{"compound": "a-InGaZnO (In:Ga:Zn = 1:1:4)", "system": "Zn atom (bonded to 4 O; 3.64 Å from the defect) at interstitial H (charge -1; as a hydroxyl; nearest metals Ga at 2.5 Å, Zn at 2.7 Å, In at 2.8 Å, Ga at 3.4 Å and Zn at 3.6 Å)", "method": "HSE06 on r2SCAN geometries", "remark": "such values missed their lab check; a learned potential made the glass; metals trap two of the electrons, and in HSE06 such forms are almost never as stable as charge +1; includes a lasting rearrangement of the glass", "quadrupole coupling C_Q of ⁶⁷Zn [MHz]": -18.7}
{"compound": "a-InGaZnO (In:Ga:Zn = 1:3:6)", "system": "Zn atom (bonded to 3 O and 1 H; to 4 O without the defect; 1.78 Å from the defect) at an O vacancy holding two H (charge +2; as one H on metal and a hydroxyl; the missing O was bonded to 1 Ga and 3 Zn; nearest metals Ga at 1.7 Å, Zn at 2.0 Å, Zn at 2.1 Å, Zn at 2.4 Å and Ga at 3.3 Å)", "method": "DFT (r2SCAN)", "remark": "such values missed their lab check; a learned potential made the glass; includes a lasting rearrangement of the glass; the sign means little, as η is near 1", "quadrupole coupling C_Q of ⁶⁷Zn [MHz]": 28.4, "field-gradient asymmetry η": 0.95}
{"compound": "amorphous InGaZnO4 of low density (5.24 g/cm³)", "system": "Zn atom (bonded to 3 O; to 4 O without the defect; 2.61 Å from the defect) at an O vacancy (charge 0; the missing O was bonded to 1 Ga and 3 Zn; nearest metals Ga at 1.6 Å, Zn at 1.7 Å, Zn at 2.5 Å, Zn at 2.6 Å and Zn at 3.7 Å)", "method": "HSE06 on r2SCAN geometries", "remark": "such values missed their lab check; a learned potential made the glass", "quadrupole coupling C_Q of ⁶⁷Zn [MHz]": -50.0}
{"compound": "amorphous In-Ga-Zn oxide (In:Ga:Zn = 4:1:1)", "system": "Zn atom (bonded to 4 O at 1.97 to 2.02 Å), defect-free, quenched sample 1", "method": "HSE06 on r2SCAN geometries", "remark": "such values missed their lab check; a learned potential made the glass", "quadrupole coupling C_Q of ⁶⁷Zn [MHz]": -10.6}
{"compound": "amorphous Ga-Zn-O with Ga:Zn = 1:1", "system": "Zn atom (bonded to 4 O at 1.84 to 2.33 Å), defect-free, quenched sample 2", "method": "LAK on r2SCAN geometries", "remark": "such values missed their lab check; a learned potential made the glass", "quadrupole coupling C_Q of ⁶⁷Zn [MHz]": -38.3}
{"compound": "amorphous In-Zn-O with In:Zn = 1:2", "system": "Zn atom (bonded to 4 O at 1.93 to 2.09 Å), defect-free, quenched sample 1", "method": "LAK on r2SCAN geometries", "remark": "such values missed their lab check; a learned potential made the glass", "quadrupole coupling C_Q of ⁶⁷Zn [MHz]": 22.7}
{"compound": "amorphous In-Zn-O with In:Zn = 1:5", "system": "Zn atom (bonded to 4 O at 1.91 to 2.01 Å) (the lower in coupling of 2 such), defect-free, quenched sample 2", "method": "LAK on r2SCAN geometries", "remark": "such values missed their lab check; a learned potential made the glass", "quadrupole coupling C_Q of ⁶⁷Zn [MHz]": -20.1}
{"compound": "a-InGaZnO (In:Ga:Zn = 5:1:6)", "system": "Zn atom (bonded to 4 O at 1.94 to 2.00 Å), defect-free, quenched sample 4", "method": "DFT (r2SCAN)", "remark": "such values missed their lab check; a learned potential made the glass", "quadrupole coupling C_Q of ⁶⁷Zn [MHz]": 22.5, "field-gradient asymmetry η": 0.72}
{"compound": "amorphous In-Ga-Zn oxide (In:Ga:Zn = 1:1:2)", "system": "Zn atom (with a share of the trapped electrons; neighbours O at 1.95, 2.03 and 2.03 Å; nearest metal Zn at 2.40 Å; 1.72 Å from the defect) at an O vacancy (charge 0; the missing O was bonded to 1 In, 1 Ga and 2 Zn; nearest metals Zn at 1.6 Å, Zn at 1.7 Å, In at 2.1 Å, Ga at 2.9 Å and Ga at 3.7 Å)", "method": "DFT (r2SCAN)", "remark": "such values missed their lab check; a learned potential made the glass; includes a lasting rearrangement of the glass", "quadrupole coupling C_Q of ⁶⁷Zn [MHz]": -8.9, "field-gradient asymmetry η": 0.74}
{"compound": "amorphous Ga-Zn-O with Ga:Zn = 1:2", "system": "Zn atom (bonded to 4 O; 3.76 Å from the defect) at an O vacancy (charge 0; the missing O was bonded to 4 Zn; nearest metals Zn at 1.5 Å, Zn at 1.5 Å, Zn at 1.8 Å, Ga at 2.9 Å and Zn at 3.0 Å)", "method": "DFT (r2SCAN)", "remark": "such values missed their lab check; a learned potential made the glass", "quadrupole coupling C_Q of ⁶⁷Zn [MHz]": -9.0, "field-gradient asymmetry η": 0.54}
{"compound": "a-InGaZnO (In:Ga:Zn = 4:2:3)", "system": "Zn atom (bonded to 4 O at 1.89 to 2.11 Å), defect-free, quenched sample 3", "method": "LAK on r2SCAN geometries", "remark": "such values missed their lab check; a learned potential made the glass; the sign means little, as η is near 1", "quadrupole coupling C_Q of ⁶⁷Zn [MHz]": -25.3}
{"compound": "amorphous In-Zn-O with In:Zn = 1:3", "system": "Zn atom (bonded to 4 O; 3.89 Å from the defect) at an O vacancy (charge 0; the missing O was bonded to 1 In and 3 Zn; nearest metals Zn at 1.7 Å, Zn at 1.9 Å, In at 2.2 Å, Zn at 2.4 Å and Zn at 3.1 Å)", "method": "DFT (r2SCAN)", "remark": "such values missed their lab check; a learned potential made the glass; it may ionize in a larger cell; the sign means little, as η is near 1", "quadrupole coupling C_Q of ⁶⁷Zn [MHz]": -16.0, "field-gradient asymmetry η": 1}